DFT results

[PBEsol] CrPd3Cu3 in P63/m, hexagonal (remark: not the ground state): bulk modulus = 172 GPa